Calculated properties

V_O + H near the Al2O3/GaN(0001) interface, 1.1 Å into the amorphous Al2O3 from interface 2, the N face, (000-1), of GaN against Al2O3 | DFT-HSE06 (remark: one site in one model; the passivant doesn't stay bonded at the defect; its depth differs with its charge; this method missed its lab check) | isotropic Ga-69 hyperfine coupling of the atom with the most spin (charge state 0) 2134.8 MHz
As vacancy carrying 2 added H near the interface of an Al2O3 layer on As-terminated GaAs(001), 0.7 Å into the GaAs from interface 1, the upper As-terminated (001) face of GaAs against Al2O3 | DFT-HSE06 (remark: one site in one model; this method missed its lab check) | isotropic Ga-69 hyperfine coupling of the atom with the most spin (charge state 0) 1775.0 MHz